First-principles data

Task: estimate the PBEsol+D3(BJ) result for Cs2Rb2Cd4Sb3As (I4mm) (remark: doubtful: it includes the strain energy of another functional's geometry).
Answer: energy relative to the composition-weighted average of CsRbCd2Sb2 and CsRbCd2As2 in their P4mm forms 8.084 meV per atom